[HSE06@PBE] Ag3AsO3 [No. 161]: theoretical band gap Eg = 2.79 eV
[HSE12] (010) BaPt2GeBi surface [No. 11], 9.3 Å film: theoretical band gap Eg = 0.00 eV
[HSE06+D3(BJ)] TaAt4 [C2/m], I substituting for At (site 3 of 3), 1 in 24: theoretical maximum gap around the Fermi energy = 0.796 eV, theoretical gap between the highest occupied and lowest unoccupied levels = 0.796 eV
[hybrid DFT (HSE06)] CrMoW, (100) thin film, about 9 Å thick (on the ordered crystal's own axes): theoretical band gap Eg = 0.00 eV